When an O atom (bonded to 1 In and 2 Zn; to 2 In and 1 Zn without the defect; 2.15 Å from the defect) at an O vacancy (charge +2; the missing O was bonded to 2 In and 1 Zn; nearest metals Zn at 2.0 Å, In at 2.5 Å, In at 2.6 Å, Zn at 2.8 Å and Zn at 3.0 Å) in a-InGaZnO$_4$ (cooling rate 270 K/ps) is calculated with HSE06 on r²SCAN geometries (remark: such values missed their lab check; a learned potential made the glass; includes a lasting rearrangement of the glass), the C_Q(¹⁷O) is 6.35 MHz.
When polar orthorhombic HfO$_2$ (space group Pca2₁) ((101)-oriented film under -3% epitaxial (biaxial) strain, coherent switching in which polar and spacer layers interchange) is calculated with DFT-LDA (remark: not checked against measurements), the polarization switching barrier is 46.8 meV per formula unit and the half the switched polarization along c is 62.8 μC cm⁻².
When a W dopant on a Ti site in rock-salt titanium(IV) carbide (Fm$\bar{3}$m) is calculated with r2SCAN meta-GGA (remark: not checked against measurements), the elastic dipole P, with P$_{ij}$ = P δ$_{ij}$ (positive for expansion of the host) is -0.4 eV.
When the etch step (*O)3Si(OH) + HF(g) → (*O)3SiF + H2O(g) (HF replacing OH, with a neighbouring group of the surface as the proton's relay) on α-quartz SiO2(10-10) with 7.6 vicinal silanols per nm² (A$_{cell}$ = 1.31 nm²) is calculated with HSE06-D3(BJ)//r²SCAN+rVV10 (remark: r2SCAN+rVV10 missed its lab check on barriers; a higher saddle may lie on the way), the ΔE‡ relative to the adsorbed reactants is 1.70 eV, the E(TS) − E(separated reactants) is 1.05 eV, the transition-state energy relative to the adsorbed products is 1.39 eV and the overall energy barrier (largest increase from any state to a subsequent one, including desorption) is 1.73 eV.
When a Cl atom (bonded to B, and to Ti of the surface; one of 3 alike) of intact adsorbed BCl3 on pristine C54 TiSi$_2$(001) (adsorption density 0.64 nm⁻²) is calculated with PBEsol ΔSCF on r²SCAN+rVV10 geometries (remark: its lab check passed, but had no case like this; the thin slab distorts; the surface is metastable, as it has a lower form), the binding energy E$_b$ of the chlorine 2p3/2 level with respect to the Fermi energy after calibration to one experimental line is 199.98 eV.
We ran r²SCAN+rVV10 on the reaction Ta-O + H2 → Ta-H + H-O of one molecule with one Ta-O bond in a-Ta$_2$O$_5$ (for one 1.92 Å Ta–O bond chosen for its low-energy transition state, attacked Ta coordinated by 5 O, leaving O by 2 Ta, Ta–O–Ta angle 132°) (remark: barely checked against measurements; a learned potential made the glass; probably about 0.2 eV too low, to judge by coupled cluster on molecules; the search is unsure in glasses with a metal; reducing the cations instead may be far more favourable; the attacked bond doesn't fully break) and found that its energy of the transition state with respect to the separated reactants (free molecule and glass) is 1.01 eV and its barrier height from the molecule's lowest-energy configuration adjacent to the bond is 0.89 eV.
When an O atom (bonded to 2 Al at 1.84 to 1.89 Å and 1 Zn at 1.87 Å; 3.2 Å from the defect's centre; 0.3 Å into the amorphous Al2O3 from the interface) at C on O's site with added H (charge +3; 1.8 Å into the amorphous InGaZn4O7 from the interface) in a stack of a-Al$_2$O$_3$ on a-InGaZn$_4$O$_7$ is calculated with HSE06 hybrid DFT (remark: one small model of the interface; includes a wider rearrangement of the stack; a lower structure may be missing), the ground-state intrinsic atomic orbital (IAO) charge on the oxygen atom is -1.07 e.
When the gas-phase reaction Hf(OtBu)4 + NH3 → Hf(NH2)(OtBu)3 + tBuOH is calculated with transition-state theory on ωB97M-V//PBE0-D3(BJ) (remark: not checked against measurements; the saddle lies below the separated products; the barrier from the reactants' complex may be much higher), the log10 of the reaction frequency per molecule (s⁻¹) in 100 Pa of co-reactant at 200 °C is -4.0, the log10 of the reaction frequency per molecule (s⁻¹) in 100 Pa of co-reactant at 300 °C is -3.4 and the log10 of the reaction frequency per molecule (s⁻¹) in 100 Pa of co-reactant at 400 °C is -2.9.